First-principles data

| compound | case | method | remark | result |
|---|---|---|---|---|
| AlH(CH3) adsorbed on Al-terminated θ-CuAl2(001) precovered with 1.1 iPr-amd per nm² | 1.83 nm² cell, iPr-amd: N,N'-diisopropylacetamidinate | rev-vdW-DF2 | - | net adsorbate charge (Bader partitioning of the electron density) -0.05 e; ΔΦ_ads 0.09 eV; largest harmonic frequency of the adsorbed species 3004 cm-1 |
| oxygen vacancy with incorporated nitrogen near the interface between amorphous Al2O3 and the amorphous InGa3Zn2O8 beneath it | within non-crystalline InGa3Zn2O8, 0.3 Å from interface no. 1 | TASK | one site in one model; one charge is only metastable; the glass itself may hold the carrier; the passivant doesn't stay bonded at the defect; a nearby site is lower; a lower state of another sort isn't counted; includes a wider rearrangement of the stack; an unsure charge correction; its depth differs with its charge; the same calculation in HSE06 missed its lab check | (+5/+4) charge transition level above the VBM of amorphous InGa3Zn2O8 -0.37 eV |
| elementary step SiIN(CH3)2* + * → SiN(CH3)2* + I* on Mo5Si3(110) with Si termination | - | r2SCAN+rVV10//rev-vdW-DF2 | not checked against measurements | reaction energy with each species adsorbed separately -0.91 eV |
| cubic ZnS (F-43m) with I on 1.56% of the S sites (4.0×10²⁰ cm⁻³) | periodic array of neutral dopants, at the undoped r2SCAN lattice, no spin-orbit coupling | LAK on r2SCAN geometries | not checked against measurements | number of conduction-band electrons per donor 1 |